First-principles data

Task: estimate the SevenNet-l3i5 (machine-learned potential) result for CoPt3Ni2 in C2/m (+0.75% biaxial strain in the (001) plane).
Answer: volume 13.7 Å³/atom

Task: estimate the PBE+D3(BJ) result for InGa₂Sb₃ in Imm2, no. 44 ((001) in-plane biaxial strain of +1%).
Answer: volume 31.4 Å³/atom

Task: estimate the GGA-PBEsol result for spinel CoNi₂S₄ in Fd3̄m, no. 227 (P = 12 GPa).
Answer: volume 13.1 Å³/atom

Q: What does GGA-PBE give for spinel cadmium indium selenide in Fd3̄m, no. 227 (+1.6% axial strain in the [111] direction)?
A: The volume is 27.9 Å³/atom.